{"formula": "TiSi2", "sg": "Fddd", "case": "As on Si's site at the stacking fault on (001), with a shift of 1/4[110], axes b < a < c", "xc": "RPBE on r2SCAN geometries", "remark": "not checked against measurements", "segregation energy at the site closest to the fault plane (negative = bound) [eV]": -0.085}
{"formula": "α-cristobalite SiO2(101) with a single-silanol density of 4.9 nm⁻²", "case": "band of the antisymmetric deformation of CH3 bonded to N (8 modes per cell) at the reacting site before the step O-Hf(C5H5)(NMe2)2* → O-HfH(C5H5)(NMe2)* + MeN=CH2 (earlier: HfCp(NMe2)3 binds at O-H and loses NMe2 as HNMe2), 1.6 nm² surface cell", "xc": "PBEsol", "remark": "not checked against measurements; rough, from few k-points", "integrated IR absorption intensity per cell, summed over both in-plane polarisations [km/mol]": 90}
{"formula": "the asymmetric 22.6° grain boundary (13 -11 3)/(7 13 -9) (Σ13) in fcc Ir", "xc": "r2SCAN", "remark": "not checked against measurements", "grain boundary energy [J/m^2]": 1.63}
{"formula": "gas-phase reaction Ru(EtCp)Et(CO)2 + H2 → Ru(EtCp)H(CO)2 + C2H6", "xc": "r2SCAN-D4//PBE0-D3(BJ)", "remark": "not checked against measurements", "ΔrH(298 K) [kJ mol⁻¹]": -78.4}
{"formula": "polar orthorhombic (Pca21) ZrO2 with S on 3.12% of the anion sites", "case": "stress-free, Zr32O62S2 cell, single domain, axis 1 the long one and 3 along the polarization as counted from fluorite", "xc": "LDA", "remark": "not checked against measurements", "elastic constant C11 [GPa]": 387, "elastic constant C22 [GPa]": 357, "elastic constant C33 [GPa]": 335, "elastic constant C23 [GPa]": 129, "elastic constant C13 [GPa]": 122, "elastic constant C12 [GPa]": 175}
{"formula": "reaction Rh(MeCp)* → Rh(cyclo[C(CH2)CHCHCHCH])* + H* on Rh(111)", "xc": "harmonic transition-state theory on RPBE//rev-vdW-DF2", "log10 of the forward rate constant in s⁻¹ at 200 °C": 1.1, "log10 of the forward rate constant in s⁻¹ at 300 °C": 3.1, "log10 of the forward rate constant in s⁻¹ at 400 °C": 4.5, "log10 of the site-normalized backward rate constant in s⁻¹ at unit coverages, 300 °C": 8.6}
{"formula": "amorphous In-Zn oxide (In:Zn = 1:1)", "case": "Zn atom (bonded to 4 O at 1.93 to 2.06 Å), defect-free, quenched sample 2", "xc": "HSE06 on r2SCAN geometries", "remark": "such values missed their lab check; a learned potential made the glass", "⁶⁷Zn quadrupole coupling C_Q (eQV_zz/h) [MHz]": 16.0}
{"formula": "a-InGaZnO4 (cooling rate 270 K/ps)", "case": "Ga atom (bonded to 5 O at 1.92 to 2.04 Å), undefected host, quenched structure no. 7", "xc": "r2SCAN", "remark": "such values missed their lab check; a learned potential made the glass", "⁷¹Ga NMR quadrupolar coupling parameter C_Q [MHz]": 16.1, "quadrupolar asymmetry": 0.88}
{"formula": "gaseous CdH⁻", "case": "singlet, anion of: cadmium monohydride", "xc": "ωB97X-D3(BJ)", "zero-point energy E_ZP [eV]": 0.054, "vibrational wavenumber in the harmonic approximation [cm-1]": 870}
{"formula": "monoclinic (P21/c) ZrO2 with Ge on 6.25% of the cation sites", "case": "stress-free, one quasi-random Zr30Ge2O64 cell", "xc": "r2SCAN+rVV10", "remark": "not checked against measurements", "pseudocubic short-axis length [Å]": 5.126, "length of the middle pseudocubic axis [Å]": 5.151, "longest pseudocubic lattice parameter [Å]": 5.350}
{"formula": "monoclinic HfO2", "sg": "P21/c", "case": "Mo on Hf's site, charge +1, spin 1/2, about C1 symmetry, nucleus: Hf with 7 O at 2.04 to 2.28 Å, 3.4 Å from the atom with the most spin", "xc": "HSE06", "remark": "hardly checked against measurements for such a metal; the isotropic part lacks core polarization", "¹⁷⁷Hf principal hyperfine coupling constant (smallest in magnitude) [MHz]": 5.54, "¹⁷⁷Hf A-tensor eigenvalue of intermediate magnitude [MHz]": 6.00, "largest-magnitude principal value of the ¹⁷⁷Hf hyperfine tensor [MHz]": 7.63}
{"formula": "zinc-blende ZnSe", "sg": "F-43m", "case": "Sn on Zn's site, charge +2, no free-carrier scattering", "xc": "r2SCAN + T-matrix and Boltzmann transport", "remark": "this method missed its lab check on dopants that give free carriers; the defect's scattering is probably a little low; the change in the bonds probably reaches beyond the atoms calculated", "critical defect density n_c for a 10% loss of lattice thermal conductivity (LTC) at 300 K [cm^-3]": 3.9e+19, "critical defect density n_c for a 50% loss of lattice thermal conductivity (LTC) at 300 K [cm^-3]": 6e+20}
{"formula": "amorphous multicomponent oxide with In, Ga and Zn cations in a mole ratio of 3:1:2", "case": "In atom (bonded to 5 O at 2.09 to 2.19 Å), undefected host, quenched structure no. 7", "xc": "HSE06 on r2SCAN geometries", "remark": "such values missed their lab check, which had only other elements; a learned potential made the glass", "C_Q(¹¹⁵In) [MHz]": -182}
{"formula": "C", "sg": "Fd-3m", "case": "shear plane (110), shear direction [001], remaining stresses zero", "xc": "r2SCAN", "length of the most stretched C–C bond at 0% shear strain [Å]": 1.541, "length of the most stretched C–C bond at 1.4% shear strain [Å]": 1.551, "length of the most stretched C–C bond at 3.5% shear strain [Å]": 1.567, "length of the most stretched C–C bond at 7% shear strain [Å]": 1.597, "length of the most stretched C–C bond at 10.5% shear strain [Å]": 1.634, "length of the most stretched C–C bond at 14% shear strain [Å]": 1.678}
{"formula": "O interstitial in a stack of monoclinic ZrO2(010) between two TiN(001) electrodes with 5.5 more O per nm²", "case": "defect in the m-ZrO2 layer, 10.4 Å away from the electrode's terminating plane at interface 1, at a density of 9.2 × 10¹³ cm⁻²", "xc": "r2SCAN", "remark": "one site in one model; the defect moves or rebonds away from this site", "defect charge q for the Fermi level at that of the electrode [e]": -2, "ΔN_Bader of the electrode due to the defect (positive for electrons gained)": -0.69, "QTAIM atomic charge of O [e]": -1.29, "d(O–Zr), shortest bond of the O atom [Å]": 2.03}
{"formula": "unsupported 6-cation-layer (100) slab cleaved from ferroelectric o-ZrO2 (Pca21)", "case": "polar axis c, 1×2 cell, bare, doped with 1 La for Zr and 1 interstitial H per 51 Å² cell, dopants in the second cation layer", "xc": "one-shot HSE06 on r2SCAN+rVV10 orbitals and geometries", "remark": "the same calculation in r2SCAN+rVV10 missed its lab check; includes a move of the H to the surface", "ΔE_seg referenced to the film's central layers (negative if exothermic) [eV per La]": -1.077}